amorphous In-Ga-Zn-O (In:Ga:Zn = 2:3:1), O atom (bonded to 1 In and 2 Ga; 2.79 Å from the defect) at interstitial H (charge -1; as H on metal; nearest metals In at 1.9 Å, In at 1.9 Å, In at 2.8 Å, Ga at 3.0 Å and Ga at 3.1 Å) by r2SCAN (remark: not checked against measurements; a learned potential made the glass; usually not the lowest form at this charge; includes a lasting rearrangement of the glass; without the cell's charged background, about 0.2 eV higher per unit of positive charge; with the core hole its sign may differ) => initial-state O 1s core-level shift (CLS) from the mean O binding energy in the defect-free film 0.09 eV, initial-state O 1s core-level shift (CLS) from the same atom's binding energy in the pristine structure -0.25 eV
SiH3Cl(ads) → SiH2Cl(ads) + H(ads) on Si-terminated Mo3Si(110), PF3-precovered at 3.7 nm⁻², 1.35 nm² cell by r2SCAN+rVV10//rev-vdW-DF2 (remark: not checked against measurements; the layer rearranges into a higher form than its reference, and a lower one may exist) => ΔEr (each adsorbed species calculated separately) -0.06 eV